CsLiS [#129]
functional: r2SCAN+rVV10
density: 3.75 g/cc
cohesive energy E_c: 3.24 eV atom⁻¹

Be15In2Ge15N32 [#1]
functional: DFT (PBEsol)
cell volume per atom: 9.5 Å³/atom

Cd3Zn5O8 [Pmc21]
functional: HSE06 hybrid DFT
cell volume per atom: 13.4 Å³/atom

RbGdO2 [R-3m]
functional: r2SCAN+rVV10
maximum on-site magnetic moment: 6.86 Bohr magnetons
saturation magnetization: 0.00 T
E(lowest non-FM order) − E(FM): -4 meV per magnetic atom

Al7IrW12O48 [P1]
functional: r2SCAN meta-GGA
magnetic moment: 0.00 μB/atom

VReSi4 [C2/m], (001) surface
functional: r2SCAN meta-GGA
γ_surf: 2.13 J/m^2

Ba2ScZrSn2 [P-4m2]
functional: r2SCAN+rVV10
bulk modulus B: 36 GPa

HfNb8WC8H2 [#8]
functional: r2SCAN meta-GGA
bulk modulus B: 266 GPa

Be4ZrN4 [#125]
functional: r2SCAN meta-GGA
density: 4.11 g/cc
cohesive energy E_c: 5.65 eV atom⁻¹

Na2NbAsO6 [Ima2]
functional: r2SCAN meta-GGA
enthalpy of formation: -2.09 eV atom⁻¹

Mg5Ni2O8 [#71]
functional: r2SCAN+U
maximum on-site magnetic moment: 1.70 Bohr magnetons
saturation magnetization: 0.00 T
E(lowest non-FM order) − E(FM): -4 meV per magnetic atom

HgAl2SiO6(010) surface [#5]
functional: r2SCAN meta-GGA
remark: may be polar
γ_surf: 1.07 J/m^2

MgCdTe2 [#164]
functional: r2SCAN+rVV10
shear modulus: 16 GPa
Young's modulus E: 44 GPa

SrCaHf2O6 [#148]
functional: r2SCAN meta-GGA
bulk modulus B: 133 GPa

Ti10Sn2C9 [#164]
functional: r2SCAN meta-GGA
density: 5.59 g/cc
cohesive energy E_c: 6.67 eV atom⁻¹
DOS at E_F: 0.301 per eV per atom

RbSr3Cu11AuO16 [Imm2]
functional: r2SCANh
cell volume per atom: 14.0 Å³/atom